First-principles data

A Ga atom (bonded to 4 O; 2.98 Å from the defect) at an O vacancy holding one H (charge -1; as H on metal; the missing O was bonded to 2 In, 1 Ga and 1 Zn; nearest metals In at 1.3 Å, In at 2.1 Å, Ga at 2.3 Å, Zn at 2.7 Å and Ga at 3.4 Å) in amorphous InGaZnO4 (cooled at 3 K/ps) was studied in LAK on r2SCAN geometries (remark: such values missed their lab check; a learned potential made the glass; metals trap two of the electrons, and in HSE06 such forms are almost never as stable as charge +1), where its ⁷¹Ga QCC (C_Q) equals -22.1 MHz.